Calculated properties

## Mn diffusion along the Σ11 (113)[11̄0] symmetric tilt grain boundary in fcc Rh
PBEsol results
remark: the same calculation in r2SCAN missed its lab check
E_m of the substitutional Mn–Rh vacancy pair along [11̄0]: 0.88 eV
E_m of the substitutional Mn–Rh vacancy pair along [332̄]: 1.71 eV
migration energy of the Mn interstitial or interstitialcy along [11̄0]: 2.15 eV
migration energy of the Mn interstitial or interstitialcy along [332̄]: 2.15 eV